Calculated properties

r²SCAN gives ordered GeTe1.75Se0.25 [No. 156] a formation enthalpy of 0.07 eV atom⁻¹.
PET-OMAD-S (machine-learned potential) gives Sc4PS3 [No. 221] a formation enthalpy of -1.95 eV atom⁻¹.
HSE06 gives the Sr-Ir-Ga compound SrIrGa3 [No. 107] a formation enthalpy of -0.54 eV atom⁻¹.
PET-OMat-S (machine-learned potential) gives AlB3N4 [No. 115] a formation enthalpy of -1.08 eV atom⁻¹.
MACE-MPA-0 (machine-learned potential) predicts that the Al-Sn compound Al6Sn5 [No. 167] has a formation enthalpy of 0.17 eV atom⁻¹.
LDA predicts that Sn6STe5 [No. 164] has a formation enthalpy of -0.27 eV atom⁻¹.
TPSS predicts that yttrium palladium phosphide (YPdP) [No. 216] has a formation enthalpy of -1.01 eV atom⁻¹.
SevenNet-0 (machine-learned potential) gives ordered Sr0.5Ca0.5ZrO3 [No. 26] a formation enthalpy of -3.27 eV atom⁻¹.
r2SCAN-L gives the Ag-Au-Sn compound AgAuSn [No. 216] a formation enthalpy of -0.03 eV atom⁻¹.
SG4 gives Sc3IrRuTl [I4/mmm] a formation enthalpy of -0.66 eV atom⁻¹.
r²SCAN gives CoPt3Si8 [Pm-3m] a formation enthalpy of -0.44 eV atom⁻¹.
r²SCAN gives Ca4GeP [No. 123] a formation enthalpy of -0.90 eV atom⁻¹.
PET-OMat-S (machine-learned potential) predicts that ordered RbAuSe1.5S0.5 [No. 38] has a formation enthalpy of -0.60 eV atom⁻¹.
r²SCAN predicts that Al3Sb2As [Cm] has a formation enthalpy of -0.36 eV atom⁻¹.
MACE-MPA-0 (machine-learned potential) gives the Ti-V-Cu compound Ti2V3Cu [No. 166] a formation enthalpy of 0.04 eV atom⁻¹.
optB86b-vdW gives Sr2Pd2FeRuGe4 [No. 21] a formation enthalpy of -0.55 eV atom⁻¹.